Simulation summary

| Formula | Space group | Case | Method | Remark | Result | experiment |
|---|---|---|---|---|---|---|
| KNaS | Pnma, orthorhombic | missing K atom (V_{K}) | r²SCAN with HSE06 band edges | further charges may be stable | emission width at 300 K (electron capture at charge 0) 0.44 eV | - |
| 9R perovskite BaO₃Si | - | F at the O position (F_{O}), 18h site at (0.14, 0.86, 0.56), under the most favorable growth conditions for the defect | r²SCAN with HSE06 band edges | further charges may be stable | formation energy with Fermi level at valence band top (charge +1) -2.90 eV | - |
| Ba₃InP₃ | Pnma, orthorhombic | (001) surface, terminated by half a layer of Ba, with Ba, P, P, P, Ba, In, In, Ba, P, P, P, Ba, 2 Ba and Ba beneath | r²SCAN+rVV10 | - | surface energy 0.54 J/m2 | - |
| Al₂Ni₆Tm₃ | Im3̄m, cubic | (211) surface, Tm-terminated, with Ni (out of 3 Ni), Ni₆Al (out of Ni₆Al₂) and 2 Tm beneath | r2SCAN | - | work function 3.50 eV | - |
| CsFO₇P₂Si | P2₁, monoclinic | F antisite on the O site (F_{O}), position 2a, x/a = 0.3, y/b = 0.39, z/c = 0.41 | HSE06 | - | transition level above valence band (+1/-1) 4.35 eV; transition level below conduction band (+1/-1) 2.91 eV | - |
| MnO₆Sr₂Ti | Fm3̄m, cubic | (111) surface, terminated by half a layer of Mn, with SrO₃ beneath, from the bulk band edges | HSE06 | - | electron affinity 2.37 eV | - |
| tetragonal C₂Yb | - | - | r2SCAN | - | formation energy -0.29 eV/atom | formation enthalpy -75.3 kJ/mol (298 K) |
| BeHg₃S₄ | I4̄2m, tetragonal | (102) surface, S-terminated, with Hg₃BeS₂ beneath | r2SCAN | - | surface energy 0.30 J/m2 | - |